Computed values

crystal	symmetry	case	theory	remark	result
Ga dangling bond (backed by two As and one O) with added NH2 near the interface of Al2O3 on Ga-terminated GaAs(001)	-	0.7 Å deep in GaAs, from interface 1 at its cation-terminated top (001) face bordering Al$_{2}$O$_{3}$	HISS	one site in one model; the site was built around H, so may be tight; a lower structure may be missing; the passivant also bonds to other atoms; not checked against measurements	passivation energy relative to molecular N$_{2}$ and H$_{2}$, E$_{F}$ at GaAs mid-gap, negative when exothermic -1.98 eV; ΔE$_{pass}$ for NH$_{3}$ → 1/2 H$_{2}$ passivation (exothermic < 0), E$_{F}$ at midgap of GaAs -0.76 eV
bixbyite In$_{2}$O$_{3}$	No. 206	vanadium at the In position, charge 0, spin 1, on the In site with 6 O at a mean 2.19 Å, about C2 symmetry, nucleus: V with 6 O at 2.02 to 2.15 Å, part of the defect and with the most spin	r²SCAN on HSE06 geometries	not checked against measurements	⁵¹V nuclear quadrupole coupling constant (NQCC) 6.08 MHz
decomposition of surface-bound MoO$_{2}$F$_{2}$ to surface-bound MoOF$_{2}$ and O on Mo(110) with 10.7 coadsorbed Si atoms per nm²	-	supercell area of 1.12 nm²	optB88-vdW//rev-vdW-DF2	the same calculation in rev-vdW-DF2 missed its lab check on clean surfaces' barriers; the barrier may be too high, as the path starts above the reactants' lowest state	saddle-point energy with respect to the gaseous reactant -1.14 eV
gaseous GaCl3(NMe3)	-	name: trichloro(trimethylamine)gallium	binary-encounter-Bethe (BEB) theory on G0W0 levels//ωB97X-D3(BJ)	not checked against measurements	total electron-impact ionization cross section Q$_{ion}$(100 eV) 22.8 Å²; total electron-impact ionization cross section Q$_{ion}$(200 eV) 18.2 Å²; total electron-impact ionization cross section Q$_{ion}$(500 eV) 10.9 Å²; total electron-impact ionization cross section Q$_{ion}$(1000 eV) 6.69 Å²
inward sulfur diffusion at ScSi(010) (Sc-terminated)	-	axes c < a < b, 1.7 S atoms/nm², from the most stable surface site to the most stable site within 2.15 Å below the surface	r²SCAN+rVV10 + harmonic transition-state theory on rescaled rev-vdW-DF2 geometries and vibrations	not checked against measurements; run without spin, though it may be magnetic; a whole plane shifted sideways, so it may depend on the slab's size; a lower route may have been missed; the saddle leads to a state with a displaced host atom	lg(k/s⁻¹) at 200 °C -31.9; lg(k/s⁻¹) at 300 °C -24.3; lg(k/s⁻¹) at 400 °C -18.9
aqueous-phase scission of the aluminum–oxygen bond in Al(OH)F(H$_{2}$O)-OAl(OH)$_{2}$(H$_{2}$O) (a molecular model for Al$_{2}$O$_{3}$) by HCl	-	microsolvated by 3 additional H2O, c(preassociated etchant) = 1 mol/L, entering ligand first adds to the metal center	ωB97M-V/SMD//B3LYP-D4	this method missed its lab check; includes the metal's uptake of water; the metal may hold too few waters; forms with a further bridge, which can be much lower, were left out	electronic energy of TS2 (Al-O bond cleavage) relative to the separated reactants -78.4 kJ mol⁻¹
diffusion of the pair of substitutional Cl and a vacancy on Al sites along the coincidence interface of Al3Sc(111) with Ru(0001)	-	commensurate 3:13 supercell, rotated 16.1°, with Ru strained 2.7%/2.7%	r²SCAN	this method missed its lab check; an idealized interface	segregation energy referenced to the identical defect in bulk Al$_{3}$Sc (negative values favor segregation) -1.27 eV
amorphous mixed oxide of indium, gallium and zinc in the atomic proportions 3:1:1	-	O atom (bonded to 3 In and 1 Zn at 1.97 to 2.22 Å), pristine structure from quench run 8	LAK on r²SCAN geometries	such values missed their lab check; a learned potential made the glass	¹⁷O quadrupolar coupling constant C_Q 0.95 MHz
aqueous [Cd(C2H3O2)(OH)(H2O)3]	-	distorted trigonal bipyramidal, singlet, ligand bound by 1 carboxyl O; ligand, in any protonation state: acetate	ωB97M-V/SMD//B3LYP-D4 with no outer waters	-	HOMO energy -10.086 eV; LUMO energy level (E$_{LUMO}$, potentially a diffuse state) 0.488 eV; implicit solvation energy -143.0 kJ mol⁻¹; μ 8.07 D
bare Ta(110)	-	ordered monolayer of the thiol C12H10S (R-SH → RS* + ½ H2, R = biphenyl-4-yl)	BEEF-vdW on rev-vdW-DF2 geometries	not checked against measurements; a small difference, which magnifies errors; at one density or more, a packing with broken molecules is lower, so the layer may not last	energy change per molecule added on taking the packing density from 3.72 to 4.35 per nm² (negative if energy is released) -2.6 eV
Ni(CH2CHCH2)Cp adsorbed on Si-terminated NiSi2(111) precovered with 7.8 Cl per nm²	-	supercell area of 1.15 nm²	r²SCAN+rVV10//rev-vdW-DF2	the same calculation in rev-vdW-DF2 missed its lab check on clean surfaces	ΔE$_{f}$ (ref. gaseous Ni(C3H5)(C5H5)) -0.73 eV
m-HfO$_{2}$	-	In at the Hf position next to Cu at an interstitial site, charge -1, spin 1/2, about C1 symmetry, nucleus: In with 7 O at 2.16 to 2.34 Å and 1 Cu at 2.58 Å, part of the defect, 2.58 Å from the atom with the most spin	HSE06	this charge is never the stable one; the isotropic part lacks core polarization	principal ¹¹⁵In hyperfine coupling constant of smallest magnitude 16.9 MHz; ¹¹⁵In A-tensor principal component (middle in magnitude) 18.2 MHz; largest-magnitude principal value of the ¹¹⁵In hyperfine tensor 18.8 MHz
Ir(100) surface reaction cyclo[C(CH$_{2}$CO)CHCHCHCH](ad) → cyclo[C(CH$_{2}$)CHCHCHCH](ad) + CO(ad)	-	-	optB88-vdW//rev-vdW-DF2	not checked against measurements	reaction energy relative to isolated adsorbed species, without coadsorbate interactions -1.05 eV
gaseous CdO	-	name: cadmium monoxide	r²SCAN-D4//ωB97X-D3(BJ)	not checked against measurements; the neutral has a lower form; this method's vertical and adiabatic electronic energies are in an impossible order, so at least one is poor	adiabatic electron affinity (AEA) 2.16 eV
Ga-Zn-O in the amorphous phase (Ga:Zn at. ratio 2:1)	-	O atom (bonded to 3 Ga and 1 Zn at 1.88 to 2.14 Å), pristine structure from quench run 4	LAK on r²SCAN geometries	such values missed their lab check; a learned potential made the glass	¹⁷O quadrupolar coupling constant C_Q 2.45 MHz
adsorbate-free (0001) surface of the α polymorph of Al$_{2}$O$_{3}$	-	gain peak (mostly the rock of CH3 bonded to N; the 2nd highest in wavenumber of 4 such) in the infrared difference spectrum (after less before, reacting groups only, field normal to the surface, 20 cm-1 line width) of the step SiMe2(NMe2)2 → SiMe2(NMe2)* + NMe2*, 1.4 nm² surface cell	r²SCAN+rVV10	such values missed their lab check in r2SCAN+rVV10; other bonds also changed, which the equation doesn't show; the product may have lower forms	harmonic vibrational wavenumber ν̃ 1243 cm-1
one Zn atom on free-standing monolayer GaSe with one Se vacancy in the upper face	-	-	rev-vdW-DF2 on r²SCAN+rVV10 geometries	the same calculation in r2SCAN+rVV10 missed its lab check; may not be converged; a lower state that displaces an atom of the sheet isn't counted	E$_{ads}$ at the most favorable site, referenced to the isolated atom, positive for binding 0.11 eV; relative energy of the deepest site (zero: adatom on pristine sheet) 0.00 eV
amorphous mixed oxide of indium, gallium and zinc in the atomic proportions 5:1:3	-	In atom (bonded to 6 O; 3.89 Å from the defect) at an O vacancy holding one H (charge +1; as H on metal; the missing O was bonded to 2 In and 2 Zn; nearest metals Zn at 1.9 Å, Zn at 2.0 Å, In at 2.2 Å, In at 2.4 Å and Ga at 3.3 Å)	r²SCAN	such values missed their lab check, which had only other elements; a learned potential made the glass	¹¹⁵In NMR quadrupolar coupling parameter C_Q 102 MHz; EFG asymmetry parameter η 0.49
the gas-phase oxidative addition Rh(EtCp)(CO) + CH4 → RhH(EtCp)(CH3)(CO)	-	-	transition-state theory with Eckart tunneling on ωB97M-V//ωB97X-D3(BJ)	this method missed its lab check on rates; overstated, as the saddle lies below the reactants; may be far slower at low pressure	log10 of the high-pressure-limit rate constant (cm³ molecule⁻¹ s⁻¹) at 100 °C -10.6; log10 of the high-pressure-limit rate constant (cm³ molecule⁻¹ s⁻¹) at 200 °C -11.1; log10 of the high-pressure-limit rate constant (cm³ molecule⁻¹ s⁻¹) at 300 °C -11.4; log10 of the high-pressure-limit rate constant (cm³ molecule⁻¹ s⁻¹) at 400 °C -11.6
low-density a-InGaZnO$_{4}$ model with ρ = 4.75 g·cm⁻³	-	random O atom, defect-free	LAK with a full core hole on r²SCAN geometries	such values missed their lab check; a learned potential made the glass	centre of gravity of the oxygen K-edge absorption spectrum over 528–548 eV, with 1 eV broadening and calibration to the measured peak of ZnO, averaged across the 3 sites with 2 In, 1 Ga and 1 Zn as bonded neighbours 538.46 eV; O K-edge XAS centroid (528–548 eV, 1 eV broadening, calibrated to the measured ZnO peak), averaged over the 4 sites bonded to 2 In and 1 Zn 538.19 eV; O K-edge XAS centroid (528–548 eV, 1 eV broadening, calibrated to the measured ZnO peak), averaged over the 6 sites bonded to 1 In and 2 Ga 538.61 eV; centre of gravity of the oxygen K-edge absorption spectrum over 528–548 eV, with 1 eV broadening and calibration to the measured peak of ZnO, averaged across the 14 sites with 1 In, 1 Ga and 1 Zn as bonded neighbours 538.54 eV; centre of gravity of the oxygen K-edge absorption spectrum over 528–548 eV, with 1 eV broadening and calibration to the measured peak of ZnO, averaged across the 4 sites with 1 In, 1 Ga and 2 Zn as bonded neighbours 538.41 eV; O K-edge XAS centroid (528–548 eV, 1 eV broadening, calibrated to the measured ZnO peak), averaged over the 4 sites bonded to 1 In and 2 Zn 538.37 eV
Ga-Zn-O in the amorphous phase (Ga:Zn at. ratio 5:1)	-	O atom (bonded to 3 Ga at 1.84 to 1.97 Å), pristine structure from quench run 3	LAK on r²SCAN geometries	such values missed their lab check; a learned potential made the glass	¹⁷O quadrupolar coupling constant C_Q 5.32 MHz
one tin atom on free-standing monolayer 1H-MoTe$_{2}$ with one molybdenum vacancy	-	-	r²SCAN+rVV10	not checked against measurements; leaving the opening costs more	E$_{b}$ for penetration through the sheet, from the most stable site 1.93 eV
amorphous In-Zn oxide (In:Zn = 2:1)	-	O atom (bonded to 2 In and 2 Zn at 2.00 to 2.25 Å), defect-free, quenched sample 5	LAK on r²SCAN geometries	such values missed their lab check; a learned potential made the glass	¹⁷O quadrupolar coupling constant C_Q 1.89 MHz
conversion of SiF$_{3}$(CH$_{2}$SiH$_{3}$) and S(O)$_{2}$(OH)(OOH) to SiF$_{3}$(OCH$_{2}$SiH$_{3}$) and H$_{2}$SO$_{4}$ in an aqueous medium	-	1 M in pure H2O, no dissociation, no explicit solvent waters	ωB97M-V/SMD//B3LYP-D4	checked against only a few measurements	Gibbs free energy of reaction at 25 °C -312.5 kJ mol⁻¹; ΔE$_{rxn}$ (electronic) -316.9 kJ mol⁻¹